First-principles data

r²SCAN run on CsBiHgSe3 [Cmcm] finished: ion-clamped dielectric constant = 8.07